First-principles data

Formula, Space group, System, Method, Remark, Workfunction [eV]
(010) Hf2NiGeSi surface, "C2/m, #12", 7.7 Å film, DFT-PBEsol, -, 4.4
(010) Pd4Au5 surface, "Immm, #71", 8.5 Å film, DFT-HSE06, -, 5.0
(111) ZrCd3 surface, "Pm-3m, #221", 12.5 Å film, TM, -, 3.7
(11-20) NaZrS2 surface, "R-3m, #166", 9.1 Å film, optB88-vdW, -, 3.4
(010) LaY5As6 surface, "C2/m, #12", 18.5 Å film, optB88-vdW, -, 4.0
(11-20) Ta2RuCoSi2 surface, "R-3m, #166", 5.9 Å film, DFT-HSE06, -, 4.5
(110) TiCoAgAl surface, "P4mm, #99", 8.0 Å film, DFT-HSE06, -, 4.2
(101) V8Au surface, "I4/mmm, #139", 11.6 Å film, DFT-r2SCAN, -, 3.7
(10-10) HfZr2Ru3 surface, "P-3m1, #164", 7.9 Å film, WC, -, 3.2
(010) CuI2Br surface, "P21/m, #11", 11.9 Å film, v2-sregTM, "doubtful: a missing or small moment may come from starting with too little spin, or none", 6.5
(10-10) Zr6CO2 surface, "P-31m, #162", 4.9 Å film, DFT-HSE06, -, 3.1
Nb8V2Mo, -, "thin film exposing the (100) face, about 8 Å thick (on the ordered crystal's own axes), with Ta for the outermost V", mBEEF, -, 3.8
InGaTe, -, "thin film exposing the (11-20) face, about 8 Å thick, with Y for the outermost In", v2-sregTM, -, 4.1
Y4SnC2Bi, P-6m2, "(11-20) surface, 7.2 Å film", DFT-HSE06, -, 2.4
(10-11) HgAs2 surface, "P-3m1, #164", 13.9 Å film, DFT-PBEsol, -, 4.6
(010) ScZr4In surface, "Cmmm, #65", 21.2 Å film, DFT-r2SCAN, -, 3.9
(100) SrCa2Ga2 surface, "I4/mmm, #139", 14.5 Å film, DFT-HSE06, -, 2.7
(110) MgMnAu2 surface, "Fm-3m, #225", 6.8 Å film, DFT-PBEsol, -, 4.3
Sr4Mg3Zn2, -, "thin film exposing the (110) face, about 8 Å thick (on the ordered crystal's own axes), with Cd for the outermost Zn", DFT-HSE06, -, 2.7
(010) MoNiB2 surface, "P21/m, #11", 6.0 Å film, DFT (LDA), -, 5.1
NiPSe3, R-3, "sheet, 1 layer", rev-vdW-DF2, not the ground state, 5.0
(001) CaNi4Ge6 surface, "I-42m, #121", 8.7 Å film, r2SCAN+SOC, -, 4.5
Mg6La2Ge3, -, "thin film exposing the (10-10) face, about 7 Å thick (on the ordered crystal's own axes), with Pb for the outermost Ge", DFT-PBEsol, -, 3.8
(001) Pb8Te surface, "I4/mmm, #139", 10.0 Å film, DFT-r2SCAN, -, 3.9
Ti2TaCo3, Imma, "(001) surface, 11.8 Å film", DFT-PBEsol, -, 4.4
Pt4In, Imma, "(001) surface, 20.8 Å film", r2SCAN+D3(BJ)-ATM+SOC, -, 4.7
(110) TaMo2 surface, "P4/mmm, #123", 9.0 Å film, WC, -, 4.3
(110) PtNiZn3 surface, "C2/c, #15", 8.2 Å film, DFT-HSE06, -, 4.4
(010) NbPtGe surface, "Pnma, #62", 9.8 Å film, v2-sregTM, -, 4.6
Ti2TaIr, -, "thin film exposing the (110) face, about 9 Å thick, with Rh for the outermost Ir", DFT (LDA), -, 4.5
(001) Fe13Si2 surface, "C2/m, #12", 14.0 Å film, HSEsol, doubtful, 3.8
HfZrS2Te2, -, "bismuth-for-tellurium substitution (next to 2 Hf and 1 Zr) in a sheet, 8.33% Bi", DFT-HSE06, doubtful, 5.2